amorphous Ga-Zn oxide (Ga:Zn = 5:1), O atom (bonded to 2 Ga; to 3 Ga without the defect; 3.83 Å from the defect) at an O vacancy (charge +2; the missing O was bonded to 3 Ga; nearest metals Ga at 1.8 Å, Ga at 2.4 Å, Ga at 2.6 Å, Ga at 2.9 Å and Ga at 3.3 Å); HSE06 on r²SCAN geometries (remark: such values missed their lab check; a learned potential made the glass; includes a lasting rearrangement of the glass); ¹⁷O quadrupolar coupling constant C_Q: 5.84 MHz